DFT results

| Crystal | Symmetry | Method | ⟨V_Bader⟩(Cs) [Å^3] | ⟨V_Bader⟩(Lu) [Å^3] | ⟨V_Bader⟩(P) [Å^3] | ⟨V_Bader⟩(O) [Å^3] |
|---|---|---|---|---|---|---|
| Cs1 Lu1 O7 P2 | P2₁/c | r²SCAN | 36.6 | 11.9 | 2.8 | 17.1 |